| crystal | case | method | distance between Y and F [Å] | Y–Cl distance (center to ligand) [Å] | Cl-Y-Cl bond angle [°] | Cl–Y–F angle [°] |
|---|---|---|---|---|---|---|
| gaseous YFCl2⁺ | doublet, cation of: dichlorofluoroyttrium | ωB97X-D3(BJ) | 1.915 | 2.505 | 64 | 116 |
| gaseous YFCl2 | name: dichlorofluoroyttrium | ωB97X-D3(BJ) | 1.979 | 2.448 | 122 | 119 |